[DFT-r2SCAN] Fe2RhAu (I4/mmm, tetragonal): bare intraband plasma frequency ħω_p = 6.07 eV, smallest principal Drude plasma energy ħω_p = 5.97 eV, LSPR quality factor −ε′/ε″ (λ = 633 nm) = 0.25, percentage of solar radiation absorbed by an opaque slab = 37 %, luminous transmittance T_lum for a 10 nm thin film = 19 %, hyperbolic bandwidth = 0.00 eV
[DFT-r2SCAN] Cu4AuZn (P21/m, monoclinic): bare intraband plasma frequency ħω_p = 7.76 eV, smallest principal Drude plasma energy ħω_p = 6.94 eV, LSPR quality factor −ε′/ε″ (λ = 633 nm) = 1.8, percentage of solar radiation absorbed by an opaque slab = 21 %, luminous transmittance T_lum for a 10 nm thin film = 35 %, hyperbolic bandwidth = 0.00 eV